DFT results

| Crystal | Space group | Case | Theory | Remark | Result |
|---|---|---|---|---|---|
| rutile GeO2 | P4_2/mnm | As_Ge–As_Ge complex | r2SCAN | - | metastable transition level ε(+2/+1) measured from the VBM 2.33 eV; metastable transition level ε(+1/0) measured from the VBM 2.05 eV |
| c-In2O3 | - | C_O–C_O complex | r2SCAN | C_O–C_O(+6) may not be converged; a level of C_O–C_O may be missing | metastable transition level ε(+7/+6) measured from the VBM -0.74 eV; metastable transition level ε(+6/+5) measured from the VBM -0.02 eV |